{"compound": "α-cristobalite SiO₂(101) slab with 4.9 single Si–OH groups per square nanometer of surface", "system": "reaction Y-O-H* + InMe3 → Y-O-InMe2* + CH4 (next cycle's ligand exchange; following O-H* + YCp3 → O-Y(C5H5)2* + CpH and then O-Y(C5H5)2* + H2O → O-Y(C5H5)(OH)* + CpH and then O-Y(C5H5)(OH)* + H2O → O-Y(OH)2* + CpH; the grafted Y is bonded to three O and one OH of the surface), 1.63 nm² cell", "method": "r2SCAN+rVV10", "remark": "a surface group had already gained or lost an atom, unlike in the equation; the reference surface relaxed to a lower form; the starting fragment isn't quite the equation's", "energy of the slab's highest occupied state with respect to vacuum after reaction and desorption of any gaseous byproduct [eV]": -5.85, "lowest unoccupied eigenvalue of the final-state slab (E_vac = 0, any gas-phase product removed) [eV]": -1.74, "Δμ⊥ per cell after the step vs. the surface before it (positive outward, any gas product removed) [e Å]": -0.24}
{"compound": "dimerized Si₀.₅Ge₀.₅(100)-(2×1) with all dimer atoms singly capped by chlorine", "system": "etch step (*Si)GeCl3 + *Si-Cl → *Si-*Si + GeCl4(g), where the two that stay were already bonded before the step (GeCl4 leaving, with a neighbour's Cl; once the site has reacted with 2 HCl), at the Ge that starts bonded to Cl at 2.15, Cl at 2.16, Cl at 2.16 and Si at 2.45 Å, whose 2.45 Å bond breaks, 1.22 nm² cell", "method": "r2SCAN+rVV10", "remark": "includes the strain of a crowded layer; its k-points omit Γ, so the gap may be too wide; one random arrangement of the alloy", "slab HOMO energy vs. vacuum before the reaction step [eV]": -6.36, "E_LUMO (slab, before reaction, vs. vacuum) [eV]": -4.73}